Computed values

Formula; Symmetry; System; Theory; Remark; Result; experimental value
Bi2Te3; R-3m; 2D slab, 3 monolayers; HSE06@PBE; -; calculated direct gap E_g,dir 0.727 eV; bulk Bi2Te3 (R-3m): smallest direct gap = 0.18 eV
YScInN3; Imm2; (010) slab, thickness t = 4.7 Å; MACE-MPA-0+D3(BJ) (machine-learned potential); -; E_surf 1.32 J/m^2; -
SnPb2SeTe2; P-3m1; (10-10) slab, thickness t = 3.8 Å; DFT-PBEsol; -; E_surf 0.55 J/m^2; -
Pb2SSe; Pmn2_1; -; DFT-PBEsol; -; min. optical phonon freq. at Γ (imag. as negative) 19.10 cm-1; -
GaN; P6_3mc; neutral V_N, 36-atom simulation cell, +3.6% equibiaxial strain parallel to (0001); DFT-PBE; -; "mean radial shift ⟨Δr⟩ of the defect's first neighbours (negative if inward) -0.013 angstrom; max. displacement of host atoms 0.143 angstrom"; -
WP; P-6m2; neutral V_W, supercell size: 36 atoms, chemical potential limit: W-rich; MACE-MPA-0 (machine-learned potential); -; defect formation enthalpy ΔH_f 1.01 eV; -
InI; Cmcm; 2D slab, 3 monolayers; DFT (LDA); -; calculated band gap 1.44 eV; -
Ga4P3N; Amm2; neutral V_N, 32-atom supercell, referenced to the pure elements; DFT-PBE; doubtful: it includes the strain energy of another functional's geometry; defect formation enthalpy ΔH_f 2.18 eV; -
Pt2NiPdSi4; Pm; -; AM05; -; DOS within ~0.4 eV of E_F 0.271 states/eV per atom; -
body-centered tetragonal Sn; I4/mmm; -; DFT-PBE; -; DOS within ~0.4 eV of E_F 0.547 states/eV per atom; -
BN; P-6m2; 2D slab, 1-layer; PBE0@PBE; -; ionisation energy 7.01 eV; -
Al3P2As; P3m1; (11-20) slab, thickness t = 5.9 Å; DFT-PBEsol; -; ionisation energy 5.50 eV; -
SiO2; Ima2; neutral V_Si, 36 atoms per supercell; DFT-PBE; -; "calculated widest DOS gap near the Fermi level E_F 3.817 eV; calculated E_gap (HOMO-LUMO) 0.400 eV"; undoped SiO2 (quartz, P3121): band gap = 9.0 eV (approximate)
Cd4Zn2TeS5; C2; -; DFT-PBEsol; -; "speed of sound (shear waves, polycrystal) 2.046 km s⁻¹; Debye temperature derived from elastic moduli 237.0 K"; -
BaPbGe2O6; P4/mmm; -; DFT-PBEsol; -; "lattice constant a 3.887 angstrom; unit-cell edge length c 7.754 angstrom; crystallographic density D_x 8.301 g/cc; mean distance to the closest neighbouring atom 2.093 angstrom; mean nearest-neighbour (NN) distance of lead for a coordination number of 12 2.729 angstrom"; -
B3PAsSb; P3m1; (11-20) slab, thickness t = 6.8 Å; revPBE+D3(BJ); -; E_vac − E_CBM 4.64 eV; -
LaYGa2O6; I-42m; -; DFT-PBEsol; -; E_form -2.77 eV atom⁻¹; -
PtZnAl4; -; film with its surfaces parallel to the (100) planes, ~9 Å thick; DFT-PBE; -; calculated band gap 0.00 eV; -
chalcopyrite-type NaPN2; -; (110) slab, thickness t = 8.8 Å; DFT (LDA); doubtful: it includes the strain energy of another functional's geometry; E_surf 1.77 J/m^2; -
SnGeSi; P3m1; P substituting for Si (site 2 of 4), 1 in 12; DFT (LDA); -; calculated E_gap (HOMO-LUMO) 0.000 eV; -
ZrSiC2; P6_3mc; Ga_Si, 1 of 8 replaced; DFT-PBEsol; doubtful; ⟨d⟩ from the doped site to its 4 NNs 2.082 angstrom; -
3R-GaSe; -; -; r2SCAN+D4; doubtful: it includes the strain energy of another functional's geometry; E_form -0.68 eV atom⁻¹; GaSe (phase not stated): formation enthalpy = -35 kcal/mol (298 K, combustion calorimetry)
MnSb2F12; P-1; -; DFT (LDA); -; largest on-site spin moment 4.829 Bohr magnetons; -
HfZrTiN3; Imm2; -; DFT-PBEsol; -; DOS within ~0.4 eV of E_F 0.376 states/eV per atom; -
Al2NP; R3m; (11-20) slab, thickness t = 7.0 Å; DFT-PBE; -; E_surf 0.47 J/m^2; -
ZnHgSTe; Pmm2; Sb_Te, 1 of 8 replaced; MACE-MPA-0+D3(BJ) (machine-learned potential); -; ΔE_sub 0.79 eV; -
PtNiSi2; Pmc21; -; DFT-PBEsol; -; "lattice constant a 3.447 angstrom; length of lattice vector b 5.783 angstrom; unit-cell edge length c 5.348 angstrom; crystallographic density D_x 9.655 g/cc; mean distance to the closest neighbouring atom 2.318 angstrom; minimum interatomic distance 2.296 angstrom"; -
HgZnSeTe; P3m1; (11-20) surface, 8.6 Å film; DFT-r2SCAN; -; calculated band gap 1.41 eV; -
La3Mg; Pm-3m; (111) slab, thickness t = 14.5 Å; DFT-PBE; -; calculated band gap 0.00 eV; -
MnFe2; P-3m1; (10-10) surface, 13.6 Å film; DFT-PBEsol; -; "DOS within ~0.2 eV of E_F 1.208 states/eV per atom; spin polarisation of the electronic states near the Fermi level 38.20 %; largest on-site spin moment 3.030 Bohr magnetons"; -
ThSiS; I4/mmm; As substituting for Si, 1 in 10; DFT-PBEsol; -; ΔE_sub -0.80 eV; -
MgZnO2; R-3m; -; HSE06@PBE; -; "calculated widest DOS gap near the Fermi level E_F 3.843 eV; calculated E_gap (HOMO-LUMO) 3.843 eV"; Mg0.5Zn0.5O (alloy): band gap = 4.5 eV (film)